{"compound": "magnesium zinc sulfide (MgZn6S7)", "space_group": "R3m, no. 160", "method": "r2SCAN+D4", "calculated minimum direct band gap [eV]": 2.756}
{"compound": "In4Ga2Te3Se3", "space_group": "P3m1", "method": "r2SCAN+D4", "calculated minimum direct band gap [eV]": 0.671}
{"compound": "lanthanum tantalate", "space_group": "I41/a, no. 88", "system": "under an applied pressure of 20 GPa", "method": "HSE12s", "calculated minimum direct band gap [eV]": 6.464}
{"compound": "CsAu2As", "space_group": "Cmcm", "method": "r²SCAN", "calculated minimum direct band gap [eV]": 1.195}
{"compound": "rubidium strontium tin selenide (Rb2SrSn2Se4)", "space_group": "C2/m, no. 12", "method": "SG4", "calculated minimum direct band gap [eV]": 0.789}
{"compound": "Ag2SrGeS2Se2", "space_group": "P1, no. 1", "system": "(010) in-plane biaxial strain of -1%", "method": "HSE", "calculated minimum direct band gap [eV]": 1.202, "strain energy [meV atom⁻¹]": 0.776, "average in-plane stress (tensile positive) [GPa]": -0.503}
{"compound": "BaLaO6I", "space_group": "P312", "method": "HSE", "calculated minimum direct band gap [eV]": 3.781, "hole conductivity effective mass (directional harmonic mean) [mₑ]": 1.371}
{"compound": "GaAl5N5As", "space_group": "P1, no. 1", "system": "(001) in-plane biaxial strain of -2.4%", "method": "r2SCAN+D3(BJ)-ATM", "calculated minimum direct band gap [eV]": 1.742}
{"compound": "Rb3CsP2I10", "space_group": "Pmm2, no. 25", "method": "PBEsol+D3", "calculated minimum direct band gap [eV]": 1.975}
{"compound": "B5SbAs4", "space_group": "R3m, no. 160", "method": "GW (G₀W₀@r2SCAN)", "calculated minimum direct band gap [eV]": 2.536}
{"compound": "indium aluminum arsenide (In4AlAs5)", "space_group": "Cm, no. 8", "system": "ε_biax = +1.5% in the (100) plane, all other strains zero", "method": "HSE", "calculated minimum direct band gap [eV]": 0.608, "strain energy [meV atom⁻¹]": 5.407, "average in-plane stress (tensile positive) [GPa]": 2.081}
{"compound": "PtSn3S2Se6", "space_group": "P2/m, no. 10", "method": "mBJ", "calculated minimum direct band gap [eV]": 1.167}
{"compound": "MgPb4Zn2Te7", "space_group": "Imm2", "system": "on the lattice of MgCd4Zn2Te7", "method": "r²SCAN", "calculated minimum direct band gap [eV]": 0.524}
{"compound": "InAl2Cu4BS8", "space_group": "C2, no. 5", "system": "(001) in-plane biaxial strain of +0.5%", "method": "TM", "calculated minimum direct band gap [eV]": 1.462}
{"compound": "sodium lanthanum titanate", "space_group": "P4/mmm, no. 123", "system": "uniaxial strain ∥ [110]: -1.6%", "method": "revTPSS", "calculated minimum direct band gap [eV]": 2.238}
{"compound": "KC2N2I", "space_group": "C2/m", "method": "PBEsol+D3", "calculated minimum direct band gap [eV]": 4.590}